Q: What does r²SCAN give for the Os(Zn) defect in ZnO (net spin 2 μB at charge +2 and 3 μB at charge +1, in a metastable form at charge +2) (remark: a lower electronic state was found; the spin is unsure; from an extrapolated curve; such barriers missed their lab check, and real ones can be far lower)?
A: The Eb,n (classical, CC diagram, q = +2 before capture) is 0.27 eV, the electron capture barrier from Marcus theory (initial charge state +2) is 0.26 eV and the Marcus barrier height for hole trapping at the defect with charge +1 is 0.01 eV.

Task: estimate the HSE06 result for the B(Si)–Te(Si) pair in Si (net spin 0 μB at charge +1 and 1 μB at charge 0) (remark: depends on the cell's size; such barriers missed their lab check, and real ones can be far lower).
Answer: Eb,n (classical, CC diagram, q = +1 before capture) 0.10 eV and electron capture barrier from Marcus theory (initial charge state +1) 0.06 eV

Q: What does HSE06 give for the N(O) defect in anatase TiO2 (net spin 1 μB at charge +4 and 2 μB at charge +3, in a metastable form at charge +4) (remark: it has rearranged away from the named sites; one charge is never the lowest (negative U); the carrier changes its orbital on the way; one vibration describes it poorly; the host also self-traps holes; from an extrapolated curve; such barriers missed their lab check, and real ones can be far lower)?
A: The classical barrier for hole capture at charge state +3 (configuration-coordinate diagram) is 0.00 eV and the Marcus barrier height for hole trapping at the defect with charge +3 is 0.05 eV.

Task: estimate the HISS result for the Na(Ga) defect in β-Ga2O3 (on the Ga site with 6 O neighbours at a mean 2.00 Å, net spin 1 μB at charge -1 and 0 μB at charge -2) (remark: the host also self-traps holes; from an extrapolated curve; such barriers missed their lab check, and real ones can be far lower).
Answer: classical barrier for hole capture at charge state -2 (configuration-coordinate diagram) 0.12 eV

Task: estimate the HISS result for the F(O)–Ti(Hf) pair in m-HfO2 (on the O site with 3 Hf neighbours at a mean 2.08 Å, net spin 1 μB at charge 0 and 2 μB at charge -1) (remark: from an extrapolated curve; such barriers missed their lab check, and real ones can be far lower).
Answer: Eb,n (classical, CC diagram, q = 0 before capture) 0.00 eV

Q: What does r²SCAN give for the Te(O) defect in bixbyite In2O3 (net spin 1 μB at charge +5 and 0 μB at charge +4) (remark: one charge is never the lowest (negative U); it has rearranged away from the named sites; an unsure charge correction; one charge would lose its carrier to a band; the host also self-traps holes; such barriers missed their lab check, and real ones can be far lower)?
A: The classical barrier for hole capture at charge state +4 (configuration-coordinate diagram) is 0.26 eV and the Marcus barrier height for hole trapping at the defect with charge +4 is 0.26 eV.

Q: What does DD-r2SCAN give for the Al(Ga)–V(Ga) pair in GaN (net spin 2 μB at charge -1 and 1 μB at charge -2) (remark: from an extrapolated curve; such barriers missed their lab check, and real ones can be far lower)?
A: The Eb,n (classical, CC diagram, q = -1 before capture) is 0.36 eV and the classical barrier for hole capture at charge state -2 (configuration-coordinate diagram) is 1.30 eV.

Task: estimate the r²SCAN result for the P(Si)–H(i) pair in low quartz (SiO2) (net spin 1 μB at charge +1 and 0 μB at charge 0, in a metastable form at charge +1) (remark: one charge is never the lowest (negative U); one vibration describes it poorly; from an extrapolated curve; such barriers missed their lab check, and real ones can be far lower).
Answer: classical barrier for hole capture at charge state 0 (configuration-coordinate diagram) 0.11 eV and Marcus barrier height for hole trapping at the defect with charge 0 0.15 eV